Simulation summary

crystal  space group  system  theory  remark  result
solid Ni(tBu-dad)2  -  molecular crystal, space group P21/c  rev-vdW-DF2  -  density 1.206 g/cc; cell edge length parallel to the unique axis 17.834 Å; lowest non-acoustic phonon frequency at the Gamma point 26 cm⁻¹
t-HfO₂ (P42/nmc) with 12.5% La on cation sites and compensating O vacancies on 3.12% of O sites, the dopants filling successive adjacent cation planes perpendicular to the a axis of the polar phase  -  Hf₂₈La₄O₆₂ supercell, cell shape and volume relaxed to zero stress  r2SCAN+rVV10  the tetragonal cell is distorted, and is tetragonal only on average  density 9.926 g/cc; effective polar phonon frequency 219 cm⁻¹
Ru (ruthenium)  P6₃/mmc, No. 194  random substitution of ruthenium by gallium, defect-to-lattice-site ratio 12.0:100  PBEsol  -  density 12.1 g/cc; volume change relative to the perfect crystal with the same number of lattice sites (uncertainty at least 0.5 percentage points) 0.9 %
solid Zr(C8H14NO2)2(NEt2)2 (C8H14NO2 has SMILES COCCN=C(C)C=C(C)[O-])  -  molecular solid, P21/c, 4 f.u. per primitive cell  rev-vdW-DF2  -  density 1.306 g/cc; cell edge length parallel to the unique axis 11.291 Å
monoclinic HfO₂ (P21/c) alloyed with Al and V at 9.38% and 9.38% of the metal sites, respectively  -  unstressed, disorder represented by a single Hf₂₆Al₃V₃O₆₄ quasirandom cell  r2SCAN+rVV10  -  density 9.114 g/cc; effective polar phonon frequency 332 cm⁻¹
W (tungsten)  Im3̄m, No. 229  random substitution of tungsten by niobium, defect-to-lattice-site ratio 25.0:100  PBEsol  -  density 16.7 g/cc; volume change relative to the perfect crystal with the same number of lattice sites (uncertainty at least 0.5 percentage points) 3.1 %
Ir (iridium)  Fm3̄m, No. 225  random substitution of iridium by vanadium, defect-to-lattice-site ratio 12.0:100  PBEsol  -  density 20.9 g/cc; volume change relative to the perfect crystal with the same number of lattice sites (uncertainty at least 0.5 percentage points) -1.3 %
Y-substituted m-phase Hf₀.₇₅Zr₀.₂₅O₂ (P21/c) with an Y cation fraction of 12.5% and a compensating O-vacancy fraction of 3.12%  -  unstressed, disorder represented by a single Hf₂₁Zr₇Y₄O₆₂ quasirandom cell  r2SCAN+rVV10  -  density 8.470 g/cc; effective polar phonon frequency 337 cm⁻¹
NiSi (nickel monosilicide)  Pnma, No. 62  random substitution of nickel by cobalt, 3.1 defects per 100 lattice sites, i.e. 6% of the Ni sublattice  PBEsol  -  density 6.12 g/cc; volume change relative to the perfect crystal with the same number of lattice sites (uncertainty at least 0.5 percentage points) -0.5 %
Co₂Si (dicobalt silicide)  Pnma, No. 62  random substitution of cobalt by silicon, 9% of Co sites or 6.2 defects per 100 total sites, initial magnetic moments parallel  PBEsol  -  density 7.43 g/cc; volume change relative to the perfect crystal with the same number of lattice sites (uncertainty at least 0.5 percentage points) 2.2 %
wurtzite ZnO with Sn on 2.08% of the cation sites and compensating vacancies on 2.08% of the cation sites  -  stress-free, one quasi-random Zn46SnO48 cell  r2SCAN+rVV10  -  density 5.726 g/cc; effective polar phonon frequency for E ⊥ c 394 cm⁻¹; effective polar phonon frequency along the c axis 365 cm⁻¹
Eu-substituted m-phase HfO₂ (P21/c) with a Eu cation fraction of 18.8% and a compensating O-vacancy fraction of 4.69%  -  unstressed, disorder represented by a single Hf₂₆Eu₆O₆₁ quasirandom cell  r2SCAN+rVV10  -  density 9.503 g/cc; effective polar phonon frequency 328 cm⁻¹